* Cu4Sc3GaO8 in P-3m1, on the lattice of Cu4In3GaO8: PBEsol mean NN distance 1.921 Å, mean Sc-site bond distance (CN = 6) 2.129 Å
* Cs2Tl2BrCl5 in I4mm, -3.6% uniaxial strain along [100], other dimensions held: PBEsol mean NN distance 2.862 Å, d$_{min}$(Tl–first shell) 2.582 Å, maximum first-shell bond length around thallium 3.065 Å
* Ca$_{2}$SnGeF$_{8}$ in P4mm, lattice parameters set to Sr$_{2}$SnGeF$_{8}$ values: r2SCAN+rVV10 mean NN distance 2.166 Å, mean Ca-site bond distance (CN = 4) 2.349 Å
* CuTaS3 in Pnma, -2.25% uniaxial strain along [001], other dimensions held: PBEsol mean NN distance 2.258 Å, d$_{min}$(S–first shell) 2.237 Å, maximum first-shell bond length around sulfur 2.641 Å
* Cu$_{15}$Al$_{4}$ in P4/mmm, biaxially strained by -3% in the (001) plane, cell otherwise fixed: r2SCAN mean NN distance 2.453 Å, d$_{min}$(Cu–first shell) 2.364 Å, maximum first-shell bond length around copper 2.546 Å
* NiAl2 in P21/m, +1.12% shear strain between [100] and [010]: PBE mean NN distance 2.498 Å, d$_{min}$(Ni–first shell) 2.488 Å, maximum first-shell bond length around nickel 2.943 Å
* InGaN$_{2}$ in P$\bar{4}$m2, +1.8% [110]/[001] shear strain: PBEsol mean NN distance 2.011 Å, d$_{min}$(Ga–first shell) 1.969 Å, maximum first-shell bond length around gallium 1.976 Å
* CSn$_{3}$O$_{8}$ in R3m, lattice parameters set to CTi$_{3}$O$_{8}$ values: PBEsol mean NN distance 1.629 Å, mean Sn-site bond distance (CN = 4) 1.858 Å
* Sr$_{2}$LaNbO$_{6}$ in Pmm2, biaxially strained by +3% in the (001) plane, cell otherwise fixed: PBEsol mean NN distance 2.099 Å, d$_{min}$(O–first shell) 1.810 Å, maximum first-shell bond length around oxygen 2.377 Å
* PbAl$_{2}$SnO$_{6}$ in P$\bar{3}$m1, lattice parameters set to PbAl$_{2}$TiO$_{6}$ values: PBE mean NN distance 1.912 Å, mean Sn-site bond distance (CN = 8) 2.195 Å
* LiPdGaF6 in P-31c, +2% biaxial strain in the (0001) plane, other dimensions held: r2SCAN mean NN distance 1.958 Å, d$_{min}$(Li–first shell) 2.033 Å, maximum first-shell bond length around lithium 2.033 Å
* Sr$_{2}$GaNbO$_{6}$ in P4/mmm, +1.2% [100]/[001] shear strain: PBEsol mean NN distance 2.093 Å, d$_{min}$(O–first shell) 1.943 Å, maximum first-shell bond length around oxygen 2.024 Å
* WNbSTe$_{3}$, two-dimensional structure: PBEsol mean NN distance 2.557 Å, thickness d from the bottommost to the topmost atom 3.772 Å, a-axis lattice constant 3.497 Å, b-axis length 6.019 Å, mean Nb-site bond distance (CN = 6) 2.671 Å
* hexagonal BaTiO3 in P63/mmc, +2% uniaxial strain along [0001], other dimensions held: PBE mean NN distance 2.171 Å, d$_{min}$(O–first shell) 1.984 Å, maximum first-shell bond length around oxygen 2.016 Å
* RuAl2 in Fddd, +2% uniaxial strain along [100], other dimensions held: r2SCAN mean NN distance 2.578 Å, d$_{min}$(Ru–first shell) 2.578 Å, maximum first-shell bond length around ruthenium 2.764 Å
* SrPbTi$_{2}$O$_{6}$ in I$\bar{4}$2m, lattice parameters set to SrCaTi$_{2}$O$_{6}$ values: PBEsol mean NN distance 2.064 Å, mean Pb-site bond distance (CN = 8) 2.649 Å
* InGa4YN6 in P3m1, -1.5% biaxial strain in the (0001) plane, other dimensions held: PBEsol mean NN distance 1.966 Å, d$_{min}$(Ga–first shell) 1.912 Å, maximum first-shell bond length around gallium 1.989 Å
* Ag$_{2}$TaNbO$_{6}$ in R3, biaxially strained by +2% in the (0001) plane, cell otherwise fixed: PBE mean NN distance 2.046 Å, d$_{min}$(Nb–first shell) 1.915 Å, maximum first-shell bond length around niobium 2.163 Å
* Hf6NiSb2 in P-62m, +1% biaxial strain in the (0001) plane, other dimensions held: PBEsol mean NN distance 2.786 Å, d$_{min}$(Ni–first shell) 2.571 Å, maximum first-shell bond length around nickel 2.571 Å
* theta-TaN in P-6m2, -3% biaxial strain in the (0001) plane, other dimensions held: PBEsol mean NN distance 2.178 Å, d$_{min}$(N–first shell) 2.178 Å, maximum first-shell bond length around nitrogen 2.178 Å
* Hg$_{5}$Se$_{2}$Te$_{3}$ in R$\bar{3}$m, lattice parameters set to Cd$_{5}$Se$_{2}$Te$_{3}$ values: LDA mean NN distance 2.875 Å, mean Hg-site bond distance (CN = 6) 2.902 Å
* Si2GeSn in R3m, +1% uniaxial strain along [0001], other dimensions held: PBE mean NN distance 2.486 Å, d$_{min}$(Ge–first shell) 2.431 Å, maximum first-shell bond length around germanium 2.600 Å
* HfSnS$_{4}$, two-dimensional structure, lattice parameters set to TiSnS$_{4}$ values: PBE mean NN distance 2.541 Å, thickness d from the bottommost to the topmost atom 3.014 Å, mean Hf-site bond distance (CN = 6) 2.553 Å
* LaBiAl$_{2}$O$_{6}$ in R32, +1.12% [1$\bar{1}$00]/[0001] shear strain: PBEsol (remark: doubtful: the cells may differ in a second way, such as a distortion that only some of them made, so their differences needn't come from the stated change) mean NN distance 2.000 Å
* Ba$_{2}$TiVS$_{6}$ in P$\bar{3}$m1, biaxially strained by +2.25% in the (0001) plane, cell otherwise fixed: PBEsol mean NN distance 2.577 Å, d$_{min}$(Ba–first shell) 3.370 Å, maximum first-shell bond length around barium 3.473 Å
* Y$_{2}$PbTiO$_{6}$ in R32, lattice parameters set to Y$_{2}$PbZrO$_{6}$ values: PBEsol mean NN distance 2.043 Å, mean Ti-site bond distance (CN = 3) 1.821 Å
* Li$_{2}$Sr in Fd$\bar{3}$m, lattice parameters set to Li$_{2}$Ca values: PBEsol mean NN distance 3.243 Å, mean Sr-site bond distance (CN = 16) 3.635 Å
* MgCdSe$_{2}$ in P3m1, biaxially strained by +1.5% in the (11$\bar{2}$0) plane, cell otherwise fixed: PBE mean NN distance 2.647 Å, d$_{min}$(Cd–first shell) 2.686 Å, maximum first-shell bond length around cadmium 2.705 Å
* Nb$_{8}$AsP$_{7}$ in C2, +1.5% uniaxial deformation along [100], cell otherwise fixed: PBE mean NN distance 2.543 Å, d$_{min}$(As–first shell) 2.604 Å, maximum first-shell bond length around arsenic 2.606 Å
* SnSi$_{2}$O$_{6}$ in C222, lattice parameters set to GeSi$_{2}$O$_{6}$ values: PBEsol mean NN distance 1.642 Å, mean Sn-site bond distance (CN = 4) 1.914 Å
* PdFe in R-3m, on the lattice of NiFe: PBEsol mean NN distance 2.470 Å, mean Pd-site bond distance (CN = 12) 2.477 Å
* SnGeSSe$_{3}$ in P3m1, biaxially strained by -2.4% in the (0001) plane, cell otherwise fixed: r2SCAN+D3(BJ) mean NN distance 2.564 Å, d$_{min}$(Se–first shell) 2.545 Å, maximum first-shell bond length around selenium 2.642 Å